First-principles data

PBEsol ΔSCF on HSE06 geometries gives an O atom (bonded to 2 Si at 1.62 to 1.63 Å with an angle of 125°; 6.1 Å into the amorphous SiO2 from the interface) in a stack of nitrided SiO2/4H-SiC(11-20) (remark: atoms' shifts narrowly missed their lab check; one small model of the interface) a core-level O 1s binding-energy shift (relative to the mean line inside the amorphous SiO2) of -0.14 eV, an initial-state part of the O 1s shift (relative to the mean line inside the amorphous SiO2) of -0.14 eV and a final-state (screening) part of the O 1s shift (relative to the mean line inside the amorphous SiO2) of 0.00 eV.

PBEsol (partly with r2SCAN force constants) + T-matrix and Boltzmann transport gives a H atom occupying an O lattice site (H(O)) in monoclinic gallium(III) oxide (defect of charge +1 on the threefold O site shared by two Ga-centered tetrahedra, ignoring phonon scattering by free carriers, mean over all directions) (remark: the same calculation in r2SCAN missed its lab check on dopants that give free carriers; the defect's scattering is probably a little low) a lattice thermal conductivity at 300 K (1e17 defects/cm³) of 17.0 W/(m K), a lattice thermal conductivity at 300 K (1e18 defects/cm³) of 16.9 W/(m K), a lattice thermal conductivity at 300 K (1e19 defects/cm³) of 16.8 W/(m K), a lattice thermal conductivity at 300 K (1e20 defects/cm³) of 15.4 W/(m K) and a lattice thermal conductivity at 300 K (1e21 defects/cm³) of 10.7 W/(m K).

LAK + Boltzmann transport with a constant mean free path gives tetragonal Pt8In2As (P4/mmm, No. 123) (r2SCAN-relaxed structure) (remark: the same calculation in r2SCAN missed its lab check) an apparent carrier density from the size of the mean Hall coefficient at 295 K of 0.802 ×10²² cm⁻³ and a Hall mobility at 295 K per nm of mean free path of 3.65 cm²/(V s).

HSE06-D3(BJ)//r2SCAN+rVV10 gives the reaction Ge (second layer) + Si (top layer) → Ge (top layer) + Si (second layer) (direct exchange between the top two layers; the two bonded atoms swap places directly, with no adatom or vacancy to help) on Cl-covered Si(001)-2×1, strained by +3.0% in its plane (2.51 nm² cell) (remark: not checked against measurements) an activation barrier of 3.68 eV and a reverse barrier of 3.34 eV.

ωB97M-V//ωB97X-D3(BJ) gives the gas-phase dissociation As(OMe)2⁺ → As(OMe) + OCH3⁺ (rearranged) (remark: not checked against measurements) a dissociation energy at 0 K of 3.26 eV.

PBEsol (partly with r2SCAN force constants) + T-matrix and Boltzmann transport predicts that interstitial H in wurtzite AlN (P63mc) (charge +1, no free-carrier scattering, 1e20 defects/cm³, averaged over directions) (remark: the same calculation in r2SCAN missed its lab check on dopants that give free carriers; the defect's scattering is probably a little low; rough, as an atom is too loosely held to be harmonic) has a lattice thermal conductivity at 300 K (with only the defect's force-constant change, as if it had no mass) of 110 W/(m K).

r2SCAN+rVV10 predicts that a surface Hf atom (bonded to 6 O, and to O of the adsorbate; 1.6 Å below the adsorbate-free surface's top heavy atom; one of 2 alike) beside the adsorbed product of the step O-H* + Ti(OiPr)4 → O-Ti(OiPr)3* + iPrOH on surface-hydroxylated m-HfO2(-111) (2.3 OH_t and 2.3 OH_br per nm²) (θ = 0.76 nm⁻²) (remark: the product may have lower forms) has a shortest bond length Hf-O of 2.03 Å, a longest bond length Hf-O of 2.22 Å and a bond length Hf-O (to the adsorbate) of 2.17 Å.

r2SCAN+rVV10 gives rock salt AlN with Ca on 8.33% of the cation sites and Zr on 8.33% of the cation sites (stress-free, one quasi-random Al40Ca4Zr4N48 cell) a volume per cation site of 18.27 Å³.

r2SCAN gives an O atom (bonded to 1 In and 3 Zn; 3.47 Å from the defect) at an O vacancy holding one H (charge +1; as H on metal; the missing O was bonded to 1 In and 3 Zn; nearest metals Zn at 1.9 Å, Zn at 1.9 Å, Zn at 2.5 Å, In at 2.7 Å and In at 3.3 Å) in amorphous In-Zn-O with In:Zn = 1:3 (remark: not checked against measurements; a learned potential made the glass; the structure isn't a minimum in HSE06; without the cell's charged background, about 0.2 eV higher per unit of positive charge; with the core hole its sign may differ) an initial-state O 1s binding-energy shift (relative to its element's mean in the defect-free film) of -0.15 eV and an initial-state O 1s binding-energy shift (relative to the same atom without the defect) of -0.06 eV.

PBE0-D3(BJ)//ωB97X-D3(BJ) gives dissociative attachment (e + AgI → Ag⁻ + I, gas phase) (remark: not checked against measurements; includes a large, rough spin-orbit shift) a thermochemical threshold energy at 0 K of 1.27 eV.

r2SCAN predicts that an In atom (bonded to 5 O; 3.07 Å from the defect) at interstitial H (charge +1; as a hydroxyl; nearest metals Zn at 2.5 Å, In at 2.7 Å, Ga at 2.8 Å, Ga at 3.0 Å and In at 3.1 Å) in a-InGaZnO (In:Ga:Zn = 3:1:2) (remark: such values missed their lab check, which had only other elements; a learned potential made the glass; the structure isn't a minimum in HSE06) has a quadrupole coupling C_Q of ¹¹⁵In of 242 MHz and a field-gradient asymmetry η of 0.46.

RPBE//rev-vdW-DF2 gives cyclo[CCCH2CHCHCHCHCH](ads) → CH2CHCHCHCHCHCC(ads) on Cu(111) an activation barrier from the adsorbed reactant of 0.45 eV.